willemite-II silicon nitride
functional: HSE06 hybrid DFT
computed maximum bandgap in the neighbourhood of the Fermi energy: 5.461 eV
computed ε(lowest unoccupied) − ε(highest occupied): 5.461 eV
measured: Si3N4 (amorphous): band gap = 5.0 eV (298 K)

trigonal H2Cd2O2BrCl (P3m1, #156)
functional: r2SCAN meta-GGA
computed maximum bandgap in the neighbourhood of the Fermi energy: 2.281 eV
computed ε(lowest unoccupied) − ε(highest occupied): 2.281 eV

triclinic Ga6P3Sb2As (P1, #1), neutral arsenic-on-antimony antisite defect, 48 atoms per supercell
functional: r2SCAN meta-GGA
computed maximum bandgap in the neighbourhood of the Fermi energy: 0.802 eV
computed ε(lowest unoccupied) − ε(highest occupied): 0.802 eV

orthorhombic Sn2PbBaO6 (Amm2, #38), oxygen-site fluorine (6-fold site), 8.33% F-doped
functional: r2SCAN meta-GGA
computed maximum bandgap in the neighbourhood of the Fermi energy: 1.156 eV
computed ε(lowest unoccupied) − ε(highest occupied): 0.000 eV

B1 lithium hydride, lithium-site palladium, 1-in-27 replacement
functional: DFT (PBE)
computed maximum bandgap in the neighbourhood of the Fermi energy: 0.848 eV
computed ε(lowest unoccupied) − ε(highest occupied): 0.000 eV

trigonal ordered ZnS0.75Se0.25 (P3m1, #156), neutral vacancy on the sulfur sublattice (site 3 of 3), 32 atoms per supercell
functional: HSE06@PBE
computed maximum bandgap in the neighbourhood of the Fermi energy: 1.902 eV
computed ε(lowest unoccupied) − ε(highest occupied): 1.902 eV

AlN (F-43m), neutral H interstitial, 54-atom cell
functional: DFT (PBE)
computed maximum bandgap in the neighbourhood of the Fermi energy: 3.248 eV
computed ε(lowest unoccupied) − ε(highest occupied): 0.000 eV
measured: undoped AlN (zincblende, F-43m): band gap = 5.4 eV (indirect)

tetragonal ordered Sc0.75In0.25N (I4/mmm, #139), scandium-site zirconium (site 2 of 2), 1-in-12 replacement
functional: vdW-DF-cx
computed maximum bandgap in the neighbourhood of the Fermi energy: 0.584 eV
computed ε(lowest unoccupied) − ε(highest occupied): 0.000 eV